Simulation summary

Crystal	Symmetry	Case	Functional	Remark	Result
CoSi2	Fm-3m	Zn migration by the vacancy mechanism, on Si's site, paired with a vacancy of Si	DFT (r2SCAN)	a structure wasn't relaxed in its final electronic state	Q_Bader(Zn), lowest-energy state 0.35 e; magnetic moment of the zinc atom in the minimum-energy configuration 0 μ_B; ground-state relaxation volume -3.2 Å³; shortest Zn-Co distance in the lowest-energy state 2.41 angstrom; shortest Zn-Si distance in the lowest-energy state 2.55 angstrom
zinc-blende ZnS	F-43m	vacancy of S next to interstitial H, charge +1, atom: Zn with 1 H at 1.79 Å and 3 S at 2.33 to 2.39 Å, 1.8 Å from the defect	DFT (r2SCAN)	-	Zn Bader charge q (ground state) 0.91 e; Bader charge difference Δq of Zn (defective minus pristine crystal) -0.03 e
tantalum (Ta)	Im-3m, no. 229	interstitial Zn diffusion	DFT (r2SCAN)	-	Q_Bader(Zn), lowest-energy state -0.98 e; magnetic moment of the zinc atom in the minimum-energy configuration 0 μ_B; ground-state relaxation volume 20.8 Å³; shortest Zn-Ta distance in the lowest-energy state 2.33 angstrom
added Zn atom in a-Y2O3	-	charge +2, mean over cells	DFT (r2SCAN)	a learned potential made the glass	Bader charge of Zn at the transition state of migration 1.21 e; net spin moment at the migration saddle point 0.0 μ_B; d_NN(Zn) at the migration transition state 1.86 angstrom; transition-state strain energy of the glass matrix for migration 3.04 eV